Simulation summary

[first-order quasi-harmonic phonons in HSE06 (with r²SCAN's k-mesh correction)] MgB4 (Pnma, no. 62): proportion of the positive thermal expansion contribution cancelled by negative-Grüneisen phonons at 300 K in HSE06 = 0.00 %, coefficient of thermal expansion αa at 300 K calculated with the HSE06 hybrid functional = -5.9 10⁻⁶/K, b-axis CTE (HSE06, 300 K) = 4.9 10⁻⁶/K, thermal expansion coefficient along the c axis at 300 K (HSE06) = 18.3 10⁻⁶/K, lowest eigenvalue of the HSE06 thermal expansion tensor αij at T = 300 K = -5.9 10⁻⁶/K, maximum linear thermal expansion coefficient over all directions at 300 K (HSE06) = 18.3 10⁻⁶/K